DFT results

## BrCs6IO2 [P4/mmm]
DFT (PBEsol) results
remark: doubtful: it includes the strain energy of another functional's geometry
E_form: -1.33 eV atom⁻¹

## HfZr3S8 [Cmmm]
DFT (PBEsol) results
E_form: -1.34 eV atom⁻¹

## AlGa2InSb4 [Cm]
DFT-LDA results
remark: doubtful: it includes the strain energy of another functional's geometry
E_form: -0.10 eV atom⁻¹

## CdO2SeSn [P4/mmm]
DFT (PBE) results
remark: doubtful: it includes the strain energy of another functional's geometry
E_form: -0.72 eV atom⁻¹